According to PBE, CoAg in Fdd2 has a calculated density of 9.571 g/cm3, a mean nearest-neighbor separation of 2.525 Å, an a of 8.944 Å, a length of lattice vector b of 9.471 Å and a c-axis length of 5.466 Å.

According to PBEsol, Co in Fm-3m (remark: doubtful) has a calculated density of 9.416 g/cm3. Experiment gives Co (Fm-3m) a density of 8.8 g/cm³ (fcc, 298 K).

According to PBE, NbP in P-6m2 has a calculated density of 6.423 g/cm3, a mean nearest-neighbor separation of 2.545 Å, an a of 3.328 Å, a c-axis length of 3.338 Å and an avg. NN distance at the P site (6 neighbors) of 2.545 Å. Measurements on NbP (tetragonal, I41md) find a density of 6.5 g/cm³ (298 K).

According to rev-vdW-DF2, SnMgO2 in P4/nmm has a calculated density of 4.889 g/cm3, a mean nearest-neighbor separation of 2.065 Å, an a of 3.889 Å, a c-axis length of 7.859 Å and an avg. NN distance at the Mg site (4 neighbors) of 2.001 Å.

According to PBEsol, Ba2GaTaO6 in Fm-3m has a calculated density of 7.960 g/cm3, a mean nearest-neighbor separation of 2.167 Å, an a of 8.034 Å and an avg. NN distance at the Ba site (12 neighbors) of 2.840 Å.

According to PBE, LaFe2SbO6 in R32 (remark: not the ground state) has a calculated density of 6.705 g/cm3, a mean nearest-neighbor separation of 2.049 Å, an a of 5.519 Å, a c-axis length of 13.19 Å and an avg. NN distance at the Fe site (6 neighbors) of 1.979 Å.

At the LDA level, Ta2RuNiSi2 in R-3m shows a calculated density of 10.03 g/cm3, a mean nearest-neighbor separation of 2.466 Å, an a of 3.947 Å, a c-axis length of 21.27 Å and an avg. NN distance at the Ta site (7 neighbors) of 2.642 Å.

At the PBEsol level, KLaRu2O6 in P4/mmm shows a calculated density of 6.635 g/cm3, a mean nearest-neighbor separation of 2.091 Å, an a of 3.949 Å, a c-axis length of 7.640 Å and an avg. NN distance at the K site (12 neighbors) of 2.868 Å.

At the PBEsol level, Zr2CN in Imma shows a calculated density of 7.058 g/cm3, a mean nearest-neighbor separation of 2.302 Å, an a of 6.522 Å, a length of lattice vector b of 9.225 Å and a c-axis length of 6.521 Å.

According to PBE, Chevrel Mo6LiS8 has a calculated density of 5.059 g/cm3, a mean nearest-neighbor separation of 2.426 Å, an a of 9.365 Å, a c-axis length of 10.88 Å and an avg. NN distance at the Li site (2 neighbors) of 2.406 Å.

According to PBEsol, GeSSe in Cc has a calculated density of 4.032 g/cm3 and a mean nearest-neighbor separation of 2.279 Å. Experiment gives GeSSe (α) a density of 4 g/cm³.

At the PBE level, HfZrGeSiS8 in I-4 shows a calculated density of 4.499 g/cm3, a mean nearest-neighbor separation of 2.289 Å, an a of 5.911 Å, a c-axis length of 13.24 Å and an average distance from the S site to the atoms in its nearest-neighbour shell of 2.228 Å.